{"compound": "the second transition state in the aqueous cleavage of the Sn-O bond of Sn(OH)3-OIn(OH)2(H2O) (a cluster model of an oxide of In, Ga, Zn or Sn, such as IGZO or ITO) by HCl", "system": "3 further explicit waters, etchant at 1 mol/L, its parts already together, a path on which the metal first binds the new group; at this point: Sn-O breaks", "method": "ωB97M-V/SMD//B3LYP-D4", "bond order (Wiberg) of the Sn–O linkage to the departing fragment": 0.05}